Calculated properties

Sn-substituted anatase TiO$_2$ (1 Sn on Ti sites per 16 formula units) (stress-free) was studied in DFT (LDA) (remark: the same calculation in r2SCAN+rVV10 missed its lab check; these methods wrongly put other TiO2 phases below rutile), where its energy relative to the rutile phase equals -17.8 meV per formula unit.
the formation of Mo(NH)Br$_3$* and Br* from Mo(NH)Br$_4$* on the Mo/N-terminated β-Mo$_2$N(001) slab was studied in harmonic transition-state theory on RPBE//rev-vdW-DF2 (remark: the program warned about an electronic state), where its log10 of the backward rate constant in s⁻¹ (300 °C, per site at unit coverages) equals 4.1.
Within r2SCAN+rVV10, a vacuum-separated HfO$_2$ (011) slab containing 8 cation layers and constructed from the monoclinic structure (space group P21/c) (at -3% biaxial strain, bare) (remark: not checked against measurements) is found to have an in-plane stress along the cell's 4.93 Å edge (of the equally strained bulk crystal, positive if tensile) of -10.32 GPa, an in-plane stress perpendicular to the cell's 4.93 Å edge (of the equally strained bulk crystal, positive if tensile) of -12.38 GPa, an in-plane shear stress magnitude along the cell's 4.93 Å edge (of the equally strained bulk crystal) of 1.64 GPa, a surface stress along the cell's 4.93 Å edge (positive if tensile) of 0.95 N/m, a surface stress perpendicular to the cell's 4.93 Å edge (positive if tensile) of 6.60 N/m and a magnitude of the shear surface stress along the cell's 4.93 Å edge of 1.20 N/m.
Within HSE06 on r2SCAN geometries, an In atom (bonded to 6 O; 3.87 Å from the defect) at an O vacancy holding one H (charge +1; as H on metal; the missing O was bonded to 1 In, 1 Ga and 2 Zn; nearest metals Zn at 1.8 Å, Zn at 2.1 Å, In at 2.5 Å, Ga at 2.9 Å and Zn at 3.4 Å) in amorphous In-Ga-Zn oxide (In:Ga:Zn = 4:2:3) (remark: such values missed their lab check, which had only other elements; a learned potential made the glass) is found to have a quadrupole coupling C_Q of ¹¹⁵In of -165 MHz.
Within ωB97X-D3(BJ), the gas-phase ligand-exchange reaction RuF5 + AlH3 → RuHF4 + AlH2F is found to have a reaction entropy at 298 K and 1 bar of 15.9 J/(mol K) and a zero-point contribution to the reaction enthalpy of 5.3 kJ/mol.
gaseous C2F5Cl (name: chloropentafluoroethane) was studied in ωB97X-D3(BJ), where its zero-point energy equals 0.758 eV, its lowest harmonic wavenumber equals 71 cm-1 and its highest harmonic wavenumber equals 1373 cm-1.
Within DD-PBE0, a single H trapped at an O vacancy in amorphous In–Ga–O with an In:Ga cation ratio of 1:1 (remark: a learned potential made the glass; not checked against measurements) is found to have a standard deviation over sites of the reaction energy per H of filling the vacancy from H2 gas (charge 0 when empty and +1 when filled, Fermi level at the conduction band minimum) of 0.43 eV and a standard deviation over sites of the reaction energy per H of filling the vacancy from H2 gas (charge +2 when empty and +1 when filled, Fermi level at the conduction band minimum) of 0.50 eV.
Within DFT (r2SCAN), a defect pair of the carbon self-interstitial and an arsenic-for-silicon substitution (C$_{i}$–As$_{Si}$) in 4H-silicon carbide (4H polytype, charge -1, on the Si site with 4 C at 1.89 to 1.90 Å, atom: C with 1 C at 1.46 Å, 1 As at 1.74 Å and 2 Si at 1.94 to 1.96 Å, part of the defect) is found to have a Bader charge of C (ground state) of -1.46 e.
An O atom (bonded to 1 In and 2 Ga; 4.00 Å from the defect) at an O vacancy (charge 0; the missing O was bonded to 1 In, 1 Ga and 2 Zn; nearest metals Ga at 1.7 Å, In at 1.8 Å, Zn at 2.5 Å, Zn at 2.6 Å and Ga at 3.4 Å) in melt-quenched amorphous InGaZnO$_4$ (quench rate 270 K/ps) was studied in DFT (r2SCAN) (remark: not checked against measurements; a learned potential made the glass; with the core hole its sign may differ), where its initial-state O 1s binding-energy shift (relative to its element's mean in the defect-free film) equals 0.70 eV and its initial-state O 1s binding-energy shift (relative to the same atom without the defect) equals 0.02 eV.
Within ωB97X-D3(BJ), the vapor-phase abstraction reaction of NbBr$_5$ with hydrogen atoms producing NbBr$_4$ and HBr is found to have a Hirshfeld charge on the Nb in the first product of 0.55 e, a H-Br distance (new bond in the second product) of 1.42 Å and a H-Br Mayer bond order (new bond in the second product) of 0.99.
A Cl atom (in Cl5Si2; bonded to Si; Cl-Si 2.07 Å; one of 4 alike) of reacted Si2Cl6 (split into Cl5Si2 (on Si) and Cl (on Si)) on bare Si(100), with buckled dimers (p(2×2)) (coverage 0.85 per nm²) was studied in HSE06 ΔSCF on r2SCAN+rVV10 geometries (remark: not checked against measurements; other products may be lower), where its core-level Cl 2p3/2 binding-energy shift (relative to Cl bonded to Si in gaseous Si2Cl6) equals -1.69 eV.
The reaction Hf(NMe2)4 → Hf(NMe2)3* + NMe2* (opening one of the surface's Si-N bonds; Hf(NMe2)4 = tetrakis(dimethylamido)hafnium) on non-crystalline Si$_3$N$_4$ with areal densities of 4.3 F and 4.3 NH per square nanometre (1.16 nm² cell) was studied in HSE06-D3(BJ)//r2SCAN+rVV10 (remark: not checked against measurements; its edge-sharing tetrahedra may be unusually reactive; one patch of a glass that a learned potential made; the slab has a lower form), where its reaction energy (from the separated reactants to the adsorbed products) equals -1.52 eV.
scission of surface-bound CNH into surface-bound NH and a carbon adatom on Mo(110) was studied in RPBE//rev-vdW-DF2 (remark: not checked against measurements), where its reaction energy (each species adsorbed separately) equals -0.95 eV.
Within DFT (r2SCAN), CaF2 (Fm-3m) (fluorite-type structure, in shear on (111) along [11-2], other stresses relaxed) is found to have a stiffness of the softest long-wavelength acoustic wave (at 14% shear strain) of 17.8 GPa.
Within ωB97M-V//ωB97X-D3(BJ), gaseous In(vinyl)3 (name: trivinylindium) is found to have a C 2p share of the orbital emptied by vertical ionization of 62 %, a H 1s share of the orbital emptied by vertical ionization of 16 %, a In 5p share of the orbital emptied by vertical ionization of 12 %, a C 2s share of the orbital emptied by vertical ionization of 6 % and a root-mean-square radius of the orbital emptied by vertical ionization of 2.2 Å.
Within RPBE, the FeB-type TiSi 51° (7 -1 2)/(5 -3 -2) asymmetric GB (remark: not checked against measurements; a lower structure may exist) is found to have a grain boundary energy of 1.39 J/m².